| Formula | Space group | System | Functional | Remark | Result |
|---|---|---|---|---|---|
| 0.25 ML O(hcp)/Ru(0001)-(2×2) | - | C atom (bonded to 3 H and N; C-N 1.41 Å; one of 2 alike) of intact adsorbed SiMe2(NMe2)2, surface coverage 0.99 nm⁻² | PBEsol ΔSCF on r2SCAN+rVV10 geometries | not checked against measurements | C 1s core-level shift relative to C bonded to 3 H and N in gas-phase SiMe2(NMe2)2 after adding the work function of the adsorbate-free surface -0.64 eV |
| non-crystalline SiO2 carrying 4.1 OH per nm² of surface | - | C atom (in a molecule with no bond to the surface; bonded to O and Co; one of 6 alike) of intact adsorbed dicobalt hexacarbonyl tert-butylacetylene, surface coverage 0.69 nm⁻² | r2SCAN ΔSCF on r2SCAN+rVV10 geometries | not checked against measurements; one small patch, and a learned potential made the glass; the surface is metastable, as it has a lower form; less sure, as electrons probably drifted into a level that the hole pulls down | core-level C 1s binding-energy shift (relative to C bonded to O and Co in gaseous CCTBA) -0.49 eV; final-state (screening) part of the C 1s shift (relative to C bonded to O and Co in gaseous CCTBA) -0.57 eV |
| monoclinic HfO2 | P2_1/c | (C_O–C_O) defect complex, charge 0, on the O site with 4 Hf at 2.14 to 2.25 Å and the O site with 3 Hf at 2.04 to 2.14 Å, atom: C with 1 C at 1.39 Å and 4 Hf at 2.14 to 2.49 Å, part of the defect | HSE06 ΔSCF on r2SCAN geometries | such values missed their lab check | C 1s XPS chemical shift vs. interstitial C (q = +4) -9.46 eV |
| Si | - | (As_Si–C_i) defect complex, charge +1, atom: C with 3 Si at 1.74 to 1.82 Å, part of the defect | HSE06 ΔSCF on r2SCAN geometries | such values missed their lab check; one k-point can split like atoms by about 0.3 eV | C 1s core-level binding energy shift relative to substitutional C on the Si site in charge state 0 -2.15 eV |